Compound	Case	Theory	Remark	Bader charge of F (ground state) [e]	Bader charge of F (with the core hole, counting its charge) [e]	Adsorbate's gain of Bader electrons with the core hole (which overstates the charge transfer)
amorphous HfO2 bearing 6.7 OH groups per square nanometer	F atom (bonded to Si, and to Hf of the surface) of intact adsorbed SiMe3F, coverage 0.84 per nm²	r²SCAN on r²SCAN+rVV10 geometries	one small patch, and a learned potential made the glass	-0.87	-0.07	0.09